Computed values

* corundum (Al₂O₃), As substitutional on O, charge 0, spin 1/2, about C2 symmetry, nucleus: Al with 5 O at 1.78 to 2.18 Å, 2.28 Å from the atom with the most spin, mean of 2 alike: DD-PBE0 on HSE06 geometries (remark: the isotropic part lacks core polarization) ²⁷Al Fermi contact coupling A_iso 70.4 MHz, ²⁷Al dipolar hyperfine coupling b (A∥ = a_iso + 2b) 6.83 MHz
* wurtzite AlN, O-vacancy pair (O(N)–V(Al)), charge +1, spin 3/2, about Cs symmetry, nucleus: Al with 4 N at 1.87 to 1.88 Å, 1.88 Å from the atom with the most spin, mean of 2 alike, the lower in isotropic coupling's size of 2 such: DD-PBE0 on HSE06 geometries (remark: a state with opposed spins is lower; the ground state is unsure; the isotropic part lacks core polarization) ²⁷Al Fermi contact coupling A_iso -9.34 MHz, ²⁷Al dipolar hyperfine coupling b (A∥ = a_iso + 2b) 0.38 MHz